Computed values

Formula & Case & Method & Remark & Result \\
\hline
rearranged OH-terminated amorphous InGaZnO$_{4}$ with 0.9 OH/nm² replaced by Br & reaction OH(surface) + 1/2 Br2(g) → Br(surface) + 1/2 O2(g) + 1/2 H2(g), surface unit cell of 1.16 nm² & RPBE//r2SCAN+rVV10 & not checked against measurements; one patch of a glass that a learned potential made & mean reaction energy between zero coverage and this coverage 0.78 eV \\
SiO$_{2}$(101) (α-cristobalite, 4.9 single silanols per nm² as prepared) after adsorption of HCl to a coverage of 4.9 per nm² & reaction HCl(g) → HCl(surface, split or whole), surface unit cell of 1.63 nm² & RPBE//r2SCAN+rVV10 & not checked against measurements & mean reaction energy between zero coverage and this coverage -0.16 eV; mean energy of reaction for raising the coverage from 3.7 per nm² to this value -0.26 eV \\